| formula | symmetry | case | theory | remark | electron band mass [m0] |
|---|---|---|---|---|---|
| ThOPo | P4/nmm | - | rVV10 | - | 0.47 |
| Br6 Na1 Ta1 | C2/m, #12 | 2D sheet, 1 layer thick | r2SCAN+D3(BJ) | doubtful | 1.80 |
| O5 Sc2 Si1 | I4₁/amd, #141 | - | MGGAC | - | 0.80 |
| C1 In4 S2 Si1 | I4̄2m, #121 | - | DFT-LDA | - | 0.07 |
| Ag3 Na1 S2 Se2 Zr1 | Cmm2, #35 | - | r2SCAN+rVV10 | - | 0.31 |
| Hf3 S4 Se6 Zr2 | Cm, #8 | 2D sheet, N = 2 layers | r2SCAN+D3(BJ)+SOC | doubtful | 0.41 |
| InGa2TeSe2 | Cm | sheet, 2 layers | rVV10 | - | 0.12 |
| Sr2MgSb2 | Cmc21 | - | DFT (r2SCAN) | - | 0.31 |
| Cd1 In1 Na1 S4 Zn1 | Cm, #8 | - | vdW-DF-cx | - | 0.18 |
| C1 Sc1 Se1 Y1 | R3m, #160 | - | HISS | - | 0.35 |
| K2 Mo1 O8 Pb1 W1 | R3m, #160 | - | r2SCAN+rVV10 | doubtful | 1.69 |
| S3 Si1 Sn1 | R3c, #161 | - | hybrid DFT (HSE06) | doubtful | 0.74 |
| S1 Se4 Te3 Zn8 | R3m, #160 | - | DFT (PBEsol) | - | 0.09 |
| wurtzite AlN | - | - | hybrid DFT (HSE06) | - | 0.30 |
| N2 O1 Zr2 | I4/mmm, #139 | - | DFT (PBEsol) | doubtful | 0.32 |
| Al4 Ga4 S4 Se1 Te3 | P3m1, #156 | - | rev-vdW-DF2 | doubtful | 0.19 |